| Formula | System | Functional | Remark | Screening function at r = 1.1 Å | Screening function at r = 1.2 Å | Screening function at r = 1.3 Å | Screening function at r = 1.4 Å | Screening function at r = 1.5 Å | Screening function at r = 1.6 Å |
|---|---|---|---|---|---|---|---|---|---|
| neutral La atom interacting with a neutral Re atom in vacuum | lowest electronic state found, the interaction energy over the bare nuclei's repulsion | scalar-relativistic r2SCAN | not checked against measurements; r2SCAN's free La atom has a configuration that isn't the lowest in CCSD(T); lacks spin-orbit coupling, which matters here | 0.00342 | 0.00230 | 0.00151 | 0.000970 | 0.000592 | 0.000331 |